Simulation summary

We ran transition-state theory on r²SCAN+rVV10 on the reaction O-H* + Ru(tmm)(CO)3 → O-Ru(CO)3(tmm·H)* (Ru(tmm)(CO)3 = tricarbonyl(trimethylenemethane)ruthenium) at a full inhibitor layer of acetic acid (bound by AcOH + OH* → C2H3O2* + H2O; 3.4 per nm²), less one molecule per cell, on a-WO$_3$ with 4.1 OH/nm² (W native oxide model) (10 Pa gas pressure, 1.46 nm² cell) (remark: not checked against measurements; from a constrained structure, not a true saddle; one patch of a glass that a learned potential made; the product can fall back, so it assumes a further step that takes 1 s; with estimated vibrations) and found that its log10 of the net rate per site in s⁻¹, ignoring competing reactions (150 °C) is -5.6, its log10 of the net rate per site in s⁻¹, ignoring competing reactions (250 °C) is -7.2 and its log10 of the net rate per site in s⁻¹, ignoring competing reactions (350 °C) is -8.3.